Simulation summary

HSE06 run on C vacancy near the interface of SiO2 on the (1-100) face of 4H-SiC, on the 4H-SiC side, 3.8 Å from interface 2, site with 4 Si nearest neighbors (remark: one site in one model; shallow levels aren't counted) finished: equilibrium defect charge at EF − EV = 0, referenced to the 4H-SiC valence band = 2 e, q(EF = EC), 4H-SiC = -2 e